Computed values

Ca4Bi2O (I4/mmm)
functional: PBEsol
elastic constant C33: 86.40 GPa
elastic constant C44: 24.51 GPa
Poisson's ratio (Hill average): 0.235
longitudinal speed of sound in a polycrystal: 4.081 km/s
transverse speed of sound in a polycrystal: 2.401 km/s
elastic Debye temperature: 268.3 K

GaS, nanosheet
functional: r²SCAN
remark: doubtful
hole mass (harmonic mean over directions): 3.539 m_e

ordered GeS₀.₅Se₀.₅, nanosheet, +2% in-plane biaxial strain
functional: PBEsol
mean distance to the nearest neighbour: 2.434 Å
height between the outermost atoms: 2.472 Å
shortest distance from Ge to its first shell of neighbours: 2.360 Å
longest distance from Ge to its first shell of neighbours: 3.067 Å

tetragonal BaTiO₃
functional: r²SCAN
calculated band gap: 2.29 eV
experimental value: band gap = 3.25 eV